Task: estimate the HSE06 ΔSCF on r2SCAN geometries result for aluminum at the zirconium position adjacent to tantalum at the hafnium position in HfZrO₄ (space group Pc, No. 7) (polar orthorhombic phase, Hf and Zr in alternate (001) planes, charge 0, atom: Ta with 7 O at 1.93 to 2.25 Å, part of the defect) (remark: such values missed their lab check, which had only other elements; the frozen core may make Ta's shifts 10 to 20% too large).
Answer: Ta 4f BE shift referenced to the tantalum-on-hafnium defect with charge +1 -0.36 eV

Task: estimate the HSE06 ΔSCF on r2SCAN geometries result for tin at the hafnium position adjacent to tantalum at the hafnium position in m-HfO₂ (charge +1, atom: Ta with 7 O at 1.94 to 2.23 Å, part of the defect) (remark: such values missed their lab check, which had only other elements; the frozen core may make Ta's shifts 10 to 20% too large).
Answer: Ta 4f BE shift referenced to the tantalum-on-hafnium defect with charge +1 -0.11 eV